Computed values

MACE-MPA-0 (machine-learned potential) run on BaSrCaWO6 (space group I-4) finished: highest Γ-point phonon frequency of the simulation cell = 778.5 cm^-1
DFT-r2SCAN run on Ga2SbBi (space group I-42d) finished: lowest zone-center optical phonon frequency (negative if imaginary) = 44.13 cm^-1
DFT-r2SCAN run on BaSrCuO2Se (space group I4/mmm) finished: cell length a = 5.614 Å, c-axis lattice parameter = 14.48 Å, mass per unit volume = 5.813 g/cm³, nearest-neighbor distance averaged over all atoms = 2.432 Å, mean bond length at the Cu site for 4-fold coordination = 1.985 Å
DFT-r2SCAN run on MgCu2GeTe4 (space group I-42m) finished: orientationally averaged effective hole mass (harmonic average) = 0.160 m0
r2SCAN+D3(BJ) run on Ag2TeCl6 (space group R-3) finished: E_form = -0.7 eV per atom
DFT-PBEsol run on ZrIrSb (space group F-43m) finished: E_form = -1.0 eV per atom
LDA+SOC run on Fr2PIBr4 (space group I4mm) finished: V/N = 37 A^3/atom
PET-MAD-S 1.6 (machine-learned potential) run on TiCuAl4 (space group I4/mmm) finished: V/N = 18 A^3/atom